First-principles data

the reaction Al(N(CH3)2)(CH3)* → Al(N(CH3)2)* + CH3* on Mo(111) was studied in optB88-vdW//rev-vdW-DF2 (remark: this method puts whole depositions too far uphill), where its reaction energy relative to isolated adsorbed species, without coadsorbate interactions equals -0.04 eV. dissociation of adsorbed C2H4 into 2 adsorbed CH2 on Ru(0001) was studied in r2SCAN+rVV10//rev-vdW-DF2 (remark: not checked against measurements), where its reaction energy relative to isolated adsorbed species, without coadsorbate interactions equals -0.16 eV. The reaction [C6H5N]H* + HfCl4 → [C6H5N]HfCl3* + HCl at a full inhibitor layer of aniline (bound by aniline → C6H6N* + H*; 1.4 per nm²) on dehydrated a-SiO2 (1.4 free OH nm⁻², strained and exposed Si) (supercell area of 1.45 nm²) was studied in HSE06-D3(BJ)//r2SCAN+rVV10 (remark: not checked against measurements; one patch of a glass that a learned potential made; the slab has a lower form), where its overall reaction energy, separated reactants to separated products equals 0.11 eV.